DFT (PBEsol) run on tetragonal Ge2 La1 Ru2 Zn1 in No. 99 finished: lowest zone-center optical phonon frequency (negative if imaginary) = 91.31 cm-1
DFT (PBEsol) run on rhombohedral ordered Mg0.25Zn0.75O in No. 166, under an applied pressure of 2 GPa finished: lowest zone-center optical phonon frequency (negative if imaginary) = 100.6 cm-1, mean κ_lat (T = 300 K) = 6.959 W/mK, lattice contribution to the thermal conductivity normal to the c axis at 300 K = 7.616 W/mK, c-axis lattice thermal conductivity at 300 K = 5.644 W/mK, average lattice thermal conductivity of the isotopically pure crystal at 300 K = 7.070 W/mK
PET-MAD-S 1.6 (machine-learned potential) run on monoclinic As1 Ga3 In1 Sb3 in No. 8, under an applied pressure of 1.5 GPa finished: lowest zone-center optical phonon frequency (negative if imaginary) = 38.68 cm-1
MACE-MPA-0 (machine-learned potential) run on Zn2Ga2O5 in R3m, -1.5% biaxial strain in the (10-10) plane finished: lowest zone-center optical phonon frequency (negative if imaginary) = 59.49 cm-1
r2SCAN meta-GGA run on tetragonal ordered Sc0.2Al0.8N in No. 119, uniaxial [100] strain of -2.25% finished: lowest zone-center optical phonon frequency (negative if imaginary) = 133.2 cm-1, mean κ_lat (T = 300 K) = 100.7 W/mK, lattice contribution to the thermal conductivity normal to the c axis at 300 K = 130.7 W/mK, average lattice thermal conductivity of the isotopically pure crystal at 300 K = 100.8 W/mK
r2SCAN meta-GGA run on trigonal Pt3 Si3 Ti2 Zr1 in No. 156, +2% (0001) biaxial strain, out-of-plane dimension fixed finished: lowest zone-center optical phonon frequency (negative if imaginary) = 72.24 cm-1, orientationally averaged electronic relative permittivity ε_r,∞ = 16.39, direction-averaged n(0) = 4.048
PET-OMat-S (machine-learned potential) run on rhombohedral In1 Mg2 N1 in No. 166 finished: lowest zone-center optical phonon frequency (negative if imaginary) = 40.69 cm-1
HSE06 hybrid DFT run on tetragonal Ca1 Ge1 Pt2 Ti1 in No. 119 finished: lowest zone-center optical phonon frequency (negative if imaginary) = 89.49 cm-1